Computed values

| compound | symmetry | system | theory | remark | electron effective mass [m_e] |
|---|---|---|---|---|---|
| NaRhS2 | P-3m1 | - | DFT-LDA | - | 0.35 |
| CCl3F3Si | C2/m, monoclinic | - | rVV10 | - | 1.98 |
| NaAs3O4I2 | Amm2, orthorhombic | at 2 GPa | PBEsol+D3(BJ) | - | 0.26 |
| Rb4Mg2SnSi | Amm2, orthorhombic | - | mBEEF | - | 0.19 |
| Cs2AuSb | Cmcm | - | PBEsol+D3(BJ) | doubtful | 0.58 |
| KInMo2O8 | P-3m1, trigonal | - | optB88-vdW | - | 2.98 |
| Al5As4Bi | I-4, tetragonal | - | r2SCAN meta-GGA | doubtful | 0.32 |
| SO2 | Aea2, orthorhombic | - | HSE06+D3 | - | 2.77 |
| Cu2ZrS3 | P21/m, monoclinic | - | vdW-DF3-opt2 | - | 0.62 |
| Sr4Ca2SnGeSe8 | C2/m, monoclinic | +3.6% shear strain between [001] and [010] | r2SCAN meta-GGA | doubtful | 0.33 |
| C56H62Sn2 | P-1, triclinic | - | SCAN+rVV10 | - | 1.33 |
| YCuSnS3 | P21/m, monoclinic | - | r2SCAN meta-GGA | - | 0.85 |
| SiF4 | C2/c | +1% biaxial strain in the (001) plane | HSE06+D3 | - | 0.64 |
| Pb3O4 | P42/mbc, tetragonal | - | GGA-PBEsol | - | 0.36 |
| half-Heusler TiPtGe | F-43m, cubic | - | SCAN+rVV10 | - | 0.57 |
| In2Sc3BN6 | Pm, monoclinic | - | HSE06 hybrid DFT | doubtful | 0.48 |